compound & space group & functional & remark & max. atomic moment [Bohr magnetons] & net magnetization [T] & E(lowest non-FM order) − E(FM) [meV per magnetic atom] \\
\hline
Fr₂RbCoF₆ & Fm3̄m & r2SCAN+U & the magnetic order is undecided & 3.16 & 0.00 & 0.0 \\